DFT results

Within DFT-PBE, nitrogen incorporated on the carbon sublattice (N_C) (next to 6 Ta) in C5NbTa4 (space group C2/m, #12) (1 in every 15 substituted) is found to have a density of states within about 0.4 eV of the Fermi energy of 0.328 states/eV per atom.